First-principles data

According to PBEsol, the band of the symmetric Si-H stretch of SiH3 bonded to Ge (one mode per cell) at the reacting site after the step SiH3Cl(g) → SiH3* + Cl* (at neighbouring atoms of two dimers in one row (bare Ge and bare Ge)) on Si(001)-2×1 with all other surface sites capped by H (lateral cell size 2.4 nm²) (remark: the product may have lower forms) has a harmonic frequency of 2135 cm-1.